{"compound": "Tm2MgSe4", "space_group": "No. 227", "method": "r2SCAN+rVV10", "D_calc [g/cm³]": 5.99, "formation energy with respect to competing phases [meV atom⁻¹]": 0}
{"compound": "TiAl3-type VPt3", "method": "DFT (r2SCAN)", "D_calc [g/cm³]": 17.79, "formation energy with respect to competing phases [meV atom⁻¹]": -19, "N(EF) [per eV per atom]": 0.73}
{"compound": "BaCuSeF", "space_group": "No. 129", "method": "DFT (r2SCAN)", "D_calc [g/cm³]": 6.08, "formation energy with respect to competing phases [meV atom⁻¹]": -26, "cohesive energy Ec [eV/atom]": 4.58}
{"compound": "KBa4Sb3O", "space_group": "No. 140", "method": "r2SCAN+rVV10", "D_calc [g/cm³]": 4.98, "formation energy with respect to competing phases [meV atom⁻¹]": -42, "cohesive energy Ec [eV/atom]": 3.92}
{"compound": "Ni3Fe4(PO4)6", "space_group": "No. 2", "method": "r2SCAN+U", "D_calc [g/cm³]": 3.98, "formation energy with respect to competing phases [meV atom⁻¹]": -4}
{"compound": "Cu2ZnGeTeSe3", "space_group": "No. 8", "method": "r2SCAN+rVV10", "D_calc [g/cm³]": 5.74, "formation energy with respect to competing phases [meV atom⁻¹]": 29, "cohesive energy Ec [eV/atom]": 3.42}
{"compound": "orthorhombic Ca3Mn2O7", "space_group": "No. 36", "method": "r2SCAN+U", "D_calc [g/cm³]": 4.28, "formation energy with respect to competing phases [meV atom⁻¹]": 5}
{"compound": "NaRe3As2", "space_group": "C2/m", "method": "DFT (r2SCAN)", "D_calc [g/cm³]": 10.95, "formation energy with respect to competing phases [meV atom⁻¹]": -11, "cohesive energy Ec [eV/atom]": 5.12, "N(EF) [per eV per atom]": 0.32}
{"compound": "WMoC2", "space_group": "P-6m2", "method": "DFT (r2SCAN)", "D_calc [g/cm³]": 12.15, "formation energy with respect to competing phases [meV atom⁻¹]": 2, "cohesive energy Ec [eV/atom]": 7.37, "N(EF) [per eV per atom]": 0.17}
{"compound": "CaCTeO5", "space_group": "No. 61", "measured": "density 4.171 g/cm³ (mroseite, X-ray density)", "method": "DFT (r2SCAN)", "D_calc [g/cm³]": 4.20, "formation energy with respect to competing phases [meV atom⁻¹]": -16, "cohesive energy Ec [eV/atom]": 5.20}
{"compound": "ZnNi2O4", "space_group": "No. 88", "method": "DFT (r2SCAN)", "D_calc [g/cm³]": 5.99, "formation energy with respect to competing phases [meV atom⁻¹]": -36, "cohesive energy Ec [eV/atom]": 4.44}
{"compound": "cubic K2Sn2O3", "measured": "K2Sn2O3 (rhombohedral, R-3m): density 3.98 g/cm³", "method": "DFT (r2SCAN)", "D_calc [g/cm³]": 4.13, "formation energy with respect to competing phases [meV atom⁻¹]": -54, "cohesive energy Ec [eV/atom]": 3.98}
{"compound": "Tl2Sn2S3", "space_group": "No. 15", "measured": "Tl2Sn2S3 (monoclinic): density 6.54 g/cm³", "method": "r2SCAN+rVV10", "D_calc [g/cm³]": 6.44, "formation energy with respect to competing phases [meV atom⁻¹]": -9, "cohesive energy Ec [eV/atom]": 3.47}
{"compound": "K4UO5", "space_group": "No. 2", "method": "DFT (r2SCAN)", "D_calc [g/cm³]": 4.39, "formation energy with respect to competing phases [meV atom⁻¹]": -42, "cohesive energy Ec [eV/atom]": 4.78}
{"compound": "NiZnGa", "space_group": "No. 129", "method": "r2SCAN+rVV10", "D_calc [g/cm³]": 8.49, "formation energy with respect to competing phases [meV atom⁻¹]": 132, "cohesive energy Ec [eV/atom]": 3.41, "N(EF) [per eV per atom]": 0.32}
{"compound": "perovskite LaVO3", "space_group": "No. 62", "method": "r2SCAN+U+rVV10", "D_calc [g/cm³]": 6.57, "formation energy with respect to competing phases [meV atom⁻¹]": -67}
{"compound": "Ga4As3P", "space_group": "P-43m", "method": "r2SCAN+rVV10", "D_calc [g/cm³]": 5.08, "formation energy with respect to competing phases [meV atom⁻¹]": 6, "cohesive energy Ec [eV/atom]": 3.56}
{"compound": "K2Ca(SeO3)2", "space_group": "R-3m", "method": "r2SCAN+rVV10", "D_calc [g/cm³]": 3.46, "formation energy with respect to competing phases [meV atom⁻¹]": -6, "cohesive energy Ec [eV/atom]": 4.27}
{"compound": "CaSc17B36", "space_group": "R-3m", "method": "DFT (r2SCAN)", "D_calc [g/cm³]": 3.61, "formation energy with respect to competing phases [meV atom⁻¹]": 21, "cohesive energy Ec [eV/atom]": 6.29, "N(EF) [per eV per atom]": 0.26}
{"compound": "Pb7MnGa16Te16Se16", "space_group": "No. 5", "method": "HSEsol", "D_calc [g/cm³]": 6.12, "formation energy with respect to competing phases [meV atom⁻¹]": 43}
{"compound": "HfNbSb", "space_group": "No. 139", "method": "DFT (r2SCAN)", "D_calc [g/cm³]": 10.42, "cohesive energy Ec [eV/atom]": 5.60, "N(EF) [per eV per atom]": 0.51}
{"compound": "Zr2CuAs", "space_group": "No. 11", "method": "DFT (r2SCAN)", "D_calc [g/cm³]": 7.39, "formation energy with respect to competing phases [meV atom⁻¹]": 17, "cohesive energy Ec [eV/atom]": 5.34, "N(EF) [per eV per atom]": 0.66}
{"compound": "Ag3SbO4", "space_group": "P4122", "method": "DFT (r2SCAN)", "D_calc [g/cm³]": 7.58, "formation energy with respect to competing phases [meV atom⁻¹]": 6, "cohesive energy Ec [eV/atom]": 3.59}
{"compound": "Pt4AlSi3", "space_group": "No. 6", "method": "DFT (r2SCAN)", "D_calc [g/cm³]": 12.22, "cohesive energy Ec [eV/atom]": 5.85, "N(EF) [per eV per atom]": 0.196}